a search for surface states (r2SCAN+rVV10) gives tetragonal Si2O3Cl2 in I-42d, tetragonal a calculated part of the gap that surface states fill of 0.07 eV, a calculated reach of filled surface states into the gap of 0.07 eV and a calculated reach of empty surface states into the gap of 0.00 eV.